Calculated properties

formula	space group	functional	result
FeTeCl7	P1	r2SCAN+U+rVV10	magnetic moment per atom 0.00 Bohr magnetons per atom
La2ScPt4Al3	P-4m2	r²SCAN	Drude plasma energy ħΩ_p 4.02 eV; Fermi velocity v_F (rms) 4.56 ×10⁵ m/s; resistivity–mean free path product (ρλ) 14.8 ×10⁻¹⁶ Ω m²; lowest free-carrier plasma energy 2.38 eV; maximum plasma energy ħω_p 4.63 eV; ρλ along the most favorable axis 11.2 ×10⁻¹⁶ Ω m²
CaMgGa2	Pnma	r²SCAN	modulus of the magnesium nuclear quadrupole coupling e²Qq/h 5.81 MHz; highest zero-field quadrupole resonance frequency of the Mg nuclei 1.62 MHz
K2PdS8O26	P-1	r2SCAN shifted to the HSE06 gap	refractive index at 589 nm in a direction 47° from the a axis 1.57; index of refraction at 17° to the b-axis for a wavelength of 589 nm 1.63; refractive index (589 nm, 43° from c) 1.65